In2AlSb3 (space group P4_2/mnm) by r2SCAN+rVV10 → net magnetic moment μ 0.00 Bohr magnetons per atom
PrNiSn3 (space group I4mm) by r2SCAN (remark: 4f moments left out) → net magnetic moment μ 0.00 Bohr magnetons per atom
KCu4As2 (space group R-3m) by r2SCAN → net magnetic moment μ 0.00 Bohr magnetons per atom
Co3Ni2Pt (space group P-1) by r2SCAN → net magnetic moment μ 1.25 Bohr magnetons per atom
Lu3CuSiS7 (space group P63) by r2SCAN → net magnetic moment μ 0.00 Bohr magnetons per atom
In3Zr6N4 (space group P-6m2) by r2SCAN → net magnetic moment μ 0.00 Bohr magnetons per atom
Co2Ge3SbO12 (space group P21) by r2SCAN+U → net magnetic moment μ 0.00 Bohr magnetons per atom
Li17MnTiTa17O36 (space group Cm) by HSEsol (remark: the magnetic order is undecided) → net magnetic moment μ 0.07 Bohr magnetons per atom
La3AgO6 (space group P2/m) by HSEsol → net magnetic moment μ 0.00 Bohr magnetons per atom
Zr5Nb3N8 (space group Im-3m) by PBEsol → net magnetic moment μ 0.00 Bohr magnetons per atom
RePt (space group R-3m) by r2SCAN → net magnetic moment μ 0.00 Bohr magnetons per atom
MnSc3AlHf2Nb5O24 (space group P-1) by r2SCAN (remark: the magnetic order is undecided) → net magnetic moment μ 0.11 Bohr magnetons per atom
Ta4Rh9Pt7 (space group Pm) by r2SCAN → net magnetic moment μ 0.14 Bohr magnetons per atom
Al3BN4 (space group Pmn2_1) by r2SCAN → net magnetic moment μ 0.00 Bohr magnetons per atom
Zr2PbB2 (space group P-6m2) by PBEsol → net magnetic moment μ 0.00 Bohr magnetons per atom
LiLa4Tl3 (space group Im-3m) by r2SCAN → net magnetic moment μ 0.22 Bohr magnetons per atom